Calculated properties

The (110) surface plane of HfTiSi2 (space group P21/m) (thickness t = 6.0 Å) was studied in DFT-PBE, where its work function Φ equals 3.37 eV.